PbZnSn2Se4 (space group Pmmm) by r²SCAN => energy of formation -0.46 eV/atom
SrCaCd (space group P4/nmm) by AM05 => energy of formation -0.18 eV/atom
SrNi2Si2 (space group I4/mmm) by rSCAN (remark: doubtful: it includes the strain energy of another functional's geometry) => energy of formation -0.55 eV/atom
BeSnSb2 (space group I-42d) by SCAN => energy of formation 0.01 eV/atom
B3Al2P2Sb3 (space group R3m) by GGA-PBEsol => energy of formation 0.01 eV/atom
CsKRb2Te2 (space group P-3m1) by r²SCAN => energy of formation -1.18 eV/atom
Nb3WMo4 (space group P4/mmm) by PET-MAD-S 1.6 (machine-learned potential) => energy of formation -0.08 eV/atom
AgGaSe2O8 (space group C2/m) by GGA-PBEsol => energy of formation -0.85 eV/atom
Pb2Mg2S3Se (space group Pmm2) by WC => energy of formation -0.85 eV/atom
Li2CdSnBr6 (space group R3) by vdW-DF3-opt1 => energy of formation -1.35 eV/atom
MgZr2Si (space group P4/mmm) by r²SCAN => energy of formation -0.29 eV/atom
Fr2PdPtO4 (space group Amm2) by BEEF-vdW (remark: doubtful: it includes the strain energy of another functional's geometry) => energy of formation -0.90 eV/atom
H4SnNCl3 (space group R3) by GAM => energy of formation -0.80 eV/atom
CdSnF6 (space group P312) by GGA-PBEsol => energy of formation -2.38 eV/atom
La2GaNiB2N2 (space group P-4m2) by SevenNet-0 (machine-learned potential) => energy of formation -0.99 eV/atom
Zn6SeTe5 (space group R3) by DFT-LDA => energy of formation -0.45 eV/atom
SrPbAlTaO6 (space group F-43m) by r²SCAN => energy of formation -2.94 eV/atom
In2Ga2Sb3As (space group P4mm) by r²SCAN => energy of formation 0.04 eV/atom
Ta2InC (space group R3m) by GGA-PBEsol => energy of formation -0.46 eV/atom
WRh (space group P4/mmm) by PET-OMat-S (machine-learned potential) => energy of formation -0.16 eV/atom
LaEr2In (space group P4/mmm) by GGA-PBEsol (remark: doubtful: the run may have ended in a false, metastable or unconverged electronic or spin state) => energy of formation -0.26 eV/atom
TiPdSi (space group P63mc) by PET-OMat-S (machine-learned potential) => energy of formation -0.72 eV/atom
MgSc2Ni (space group P4/mmm) by SCAN+rVV10 => energy of formation -0.30 eV/atom
Zr3As4 (space group I-43d) by DFT-LDA (remark: doubtful: it includes the strain energy of another functional's geometry) => energy of formation -1.02 eV/atom